DFT results

Task: estimate the r²SCAN-D4//ωB97X-D3(BJ) result for the gas-phase dissociative electron attachment e⁻ + ZrMeCl → ZrCl + CH3⁻ (remark: not checked against measurements; a ground state's spin is unsure).
Answer: E_th (thermochemical, 0 K) 3.02 eV

Q: What does ωB97M-V//ωB97X-D3(BJ) give for the gas-phase DEA reaction IrOBr₂ + e⁻ → IrBr₂⁻ + O (remark: not checked against measurements; includes a large, rough spin-orbit shift)?
A: The E_th (thermochemical, 0 K) is 0.86 eV.

Task: estimate the CCSD(T)//ωB97X-D3(BJ) result for the gas-phase dissociative ionization e⁻ + AlMe2(AsH3) → AlMe(AsH3) + CH3⁺ + 2 e⁻ (remark: not checked against measurements).
Answer: E_th (thermochemical, 0 K) 11.85 eV

Q: What does ωB97M-V//ωB97X-D3(BJ) give for the gas-phase dissociative electron attachment e⁻ + CH2=CMeCOOMe → CH3OC(O)CCH2 + CH3⁻ (parent molecule: methyl methacrylate) (remark: not checked against measurements)?
A: The E_th (thermochemical, 0 K) is 4.31 eV.

Q: What does ωB97M-V//ωB97X-D3(BJ) give for the gas-phase dissociative electron attachment e⁻ + NiI → Ni + I⁻ (remark: not checked against measurements)?
A: The E_th (thermochemical, 0 K) is 0.03 eV.

Q: What does PBE0-D3(BJ)//ωB97X-D3(BJ) give for the gas-phase ion-pair formation e⁻ + ZrF2(NMe2)2 → ZrF(NMe2)2⁺ + F⁻ + e⁻ (remark: not checked against measurements)?
A: The E_th (thermochemical, 0 K) is 9.15 eV.

Q: What does B2GP-PLYP-D3(BJ)//ωB97X-D3(BJ) give for the gas-phase dissociative ionization e⁻ + SF3Br → SF2Br + F⁺ + 2 e⁻ (remark: not checked against measurements)?
A: The E_th (thermochemical, 0 K) is 20.96 eV.

Task: estimate the PBE0-D3(BJ)//ωB97X-D3(BJ) result for the SiHBr₂ + Cl⁺ + 2e⁻ channel in the electron ionization of gas-phase SiHClBr₂ (remark: not checked against measurements).
Answer: E_th (thermochemical, 0 K) 17.48 eV

Q: What does ωB97M-V//ωB97X-D3(BJ) give for the gas-phase dissociative ionization e⁻ + GeH3(iPr) → GeH3⁺ + iPr + 2 e⁻ (remark: not checked against measurements)?
A: The E_th (thermochemical, 0 K) is 10.89 eV.

Task: estimate the r²SCAN-D4//ωB97X-D3(BJ) result for the SiF(NH₂) + F⁺ + 2e⁻ channel in the electron ionization of gas-phase SiF₂(NH₂) (remark: not checked against measurements).
Answer: E_th (thermochemical, 0 K) 22.32 eV

Q: What does ωB97M-V//ωB97X-D3(BJ) give for the gas-phase dissociative electron attachment e⁻ + Ta(NtBu)H2 → TaH2⁻ + NtBu (remark: not checked against measurements; a ground state's spin is unsure)?
A: The E_th (thermochemical, 0 K) is 5.39 eV.

Q: What does r²SCAN-D4//ωB97X-D3(BJ) give for the OH⁺ + W(OH)₂ + 2e⁻ fragmentation channel of gas-phase W(OH)₃ under electron impact (remark: not checked against measurements; a ground state's spin is unsure)?
A: The E_th (thermochemical, 0 K) is 17.63 eV.

Q: What does CCSD(T)//ωB97X-D3(BJ) give for the gas-phase reaction of Ga(NCO) with a free electron to produce Ga and the NCO⁻ anion (remark: not checked against measurements)?
A: The E_th (thermochemical, 0 K) is 1.07 eV.

Q: What does PBE0-D3(BJ)//ωB97X-D3(BJ) give for the gas-phase dissociative ionization e⁻ + GaMe2(OCH2CF3) → GaMe2 + OCH2CF3⁺ (rearranged) + 2 e⁻ (remark: not checked against measurements)?
A: The E_th (thermochemical, 0 K) is 12.05 eV.

Task: estimate the r²SCAN-D4//ωB97X-D3(BJ) result for the gas-phase dissociative ionization e⁻ + Hhfac → CF3C(OH)CHCO⁺ + CF3 + 2 e⁻ (parent molecule: hexafluoroacetylacetone (enol)).
Answer: E_th (thermochemical, 0 K) 10.45 eV

Q: What does r²SCAN-D4//ωB97X-D3(BJ) give for the gas-phase ion-pair formation e⁻ + n-C3F7OCH3 → CH3OCFCF2CF3⁺ + F⁻ + e⁻ (parent molecule: heptafluoropropyl methyl ether) (remark: not checked against measurements)?
A: The E_th (thermochemical, 0 K) is 9.22 eV.

Q: What does r²SCAN-D4//ωB97X-D3(BJ) give for the gas-phase dissociative ionization e⁻ + CuCl(NH3) → Cu(NH3)⁺ + Cl + 2 e⁻ (remark: not checked against measurements)?
A: The E_th (thermochemical, 0 K) is 11.09 eV.

Task: estimate the CCSD(T)//ωB97X-D3(BJ) result for the gas-phase dissociative ionization e⁻ + InBr3(C2H4) → InBr2(C2H4) + Br⁺ + 2 e⁻ (remark: not checked against measurements).
Answer: E_th (thermochemical, 0 K) 15.00 eV

Q: What does B2GP-PLYP-D3(BJ)//ωB97X-D3(BJ) give for the gas-phase dissociative ionization e⁻ + C4H2 → CHCCC + H⁺ + 2 e⁻ (parent molecule: butadiyne) (remark: this method's mean absolute error is over its lab check's limit)?
A: The E_th (thermochemical, 0 K) is 19.27 eV.

Task: estimate the CCSD(T)//ωB97X-D3(BJ) result for the GaH + Cl⁺ + 2e⁻ channel in the electron ionization of gas-phase GaHCl (remark: not checked against measurements).
Answer: E_th (thermochemical, 0 K) 15.74 eV

Q: What does PBE0-D3(BJ)//ωB97X-D3(BJ) give for the gas-phase dissociative electron attachment e⁻ + YMe → Y + CH3⁻ (remark: not checked against measurements; an atom's spin-orbit lowering may be too small)?
A: The E_th (thermochemical, 0 K) is 2.83 eV.

Task: estimate the PBE0-D3(BJ)//ωB97X-D3(BJ) result for the gas-phase dissociative ionization e⁻ + CoO → Co⁺ + O + 2 e⁻ (remark: not checked against measurements).
Answer: E_th (thermochemical, 0 K) 11.52 eV

Q: What does B2GP-PLYP-D3(BJ)//ωB97X-D3(BJ) give for the gas-phase dissociative ionization e⁻ + MgMe → Mg + CH3⁺ + 2 e⁻ (remark: not checked against measurements)?
A: The E_th (thermochemical, 0 K) is 10.81 eV.

Q: What does r²SCAN-D4//ωB97X-D3(BJ) give for the gas-phase DEA reaction PtOF + e⁻ → PtF⁻ + O (remark: not checked against measurements; a ground state's spin is unsure)?
A: The E_th (thermochemical, 0 K) is 2.40 eV.